At the r2SCAN molecular dynamics level, the recoil ejection of Mo from the surface of initially clean Mo(100) surface with S at a coverage of 5.1 × 10¹⁴ cm⁻² (outward normal recoil of Mo (9 Mo-Mo, 2 Mo-S surface bonds, depth 1.06 Å below the top atom), cell area 0.79 nm², 0 K) (remark: not checked against measurements) shows an estimated final outward KE of ejected Mo following a recoil of 7.681 eV of 0.21 eV, an estimated final outward KE of ejected Mo following a recoil of 8.176 eV of 0.64 eV and an estimated final outward KE of ejected Mo following a recoil of 9.308 eV of 1.69 eV.
At the r2SCAN molecular dynamics level, the recoil ejection of Mo from the surface of monolayer of MoS2, then modified (S replaced by F: 1.4 per nm²) (kick along the outward normal to the Mo atom, which has 5 Mo-S and 1 Mo-F bonds to the surface and lies 1.58 Å below the highest atom, 1.40 nm² cell at 0 K) (remark: not checked against measurements) shows an estimated final outward KE of ejected Mo following a recoil of 17.59 eV of 0.15 eV, an estimated final outward KE of ejected Mo following a recoil of 18.23 eV of 0.36 eV, an estimated final outward KE of ejected Mo following a recoil of 19.75 eV of 1.05 eV and an estimated final outward KE of ejected Mo following a recoil of 20.84 eV of 1.64 eV.